Simulation summary

We ran DFT (PBEsol) on Te substituting for Mo (site 1 of 2) in β-MgMoO4 (C2/m) (1 in 4) and found that its median optical excitation energy is 7.405 eV.